Ta (space group Im$\bar{3}$m), step edge parallel to [1$\bar{1}$0] between (110) terraces, unreconstructed, one layer high; PBEsol (remark: not checked against measurements; not resolved from the numerical error); step-step repulsion coefficient A (in an energy per length of A/w² for terraces of width w): 25 meV Å